First-principles data

yttrium–xenon neutral-atom pair in isolation, lowest electronic state found, relative to the separate atoms; scalar-relativistic LDA (remark: not checked against measurements); interaction energy ΔE_int at 0.35 Å: 8217.8 eV; interaction energy ΔE_int at 0.4 Å: 5631.0 eV; interaction energy ΔE_int at 0.45 Å: 4028.5 eV; interaction energy ΔE_int at 0.5 Å: 2994.2 eV; interaction energy ΔE_int at 0.6 Å: 1738.1 eV; interaction energy ΔE_int at 0.7 Å: 1024.9 eV